Calculated properties

formula & space group & theory & formation energy [eV per atom] & expt. \\
\hline
LaAgMg5 & P4/mmm & DFT-PBEsol & -0.07 & - \\
SrH$_{4}$O$_{2}$Br$_{2}$ & No. 12 & DFT-HSE06 & -1.51 & SrH4O2Br2 (phase not stated): formation enthalpy = -1330 kJ/mol (single crystal) \\
ordered In$_{0.6}$Al$_{0.4}$Sb & No. 8 & DFT-PBEsol & -0.09 & - \\
hafnium zirconium titanium selenide HfZrTiSe$_{6}$ & No. 149 & DFT (LDA) & -1.27 & - \\
MgGa$_{2}$GeN$_{4}$ & No. 121 & DFT-HSE06 & -0.57 & - \\
InGa$_{3}$NAs$_{3}$ & No. 6 & DFT (LDA) & -0.22 & - \\
ordered InP$_{0.5}$Sb$_{0.5}$ & No. 160 & PET-MAD-S 1.6 (machine-learned potential) & -0.25 & - \\
Sr-Au compound Sr$_{2}$Au & No. 139 & SevenNet-l3i5 (machine-learned potential) & -0.55 & - \\
HfZr$_{2}$S$_{5}$Se & No. 156 & r²SCAN+D3(BJ) & -1.83 & - \\
vanadium ruthenium silicide V$_{5}$RuSi$_{2}$ & No. 115 & DFT-PBEsol & -0.63 & - \\
cadmium mercury zinc oxide Cd$_{2}$HgZn$_{3}$O$_{6}$ & No. 156 & DFT-r2SCAN & -1.18 & - \\
Ca$_{3}$NBi & No. 194 & DFT (LDA) & -1.38 & - \\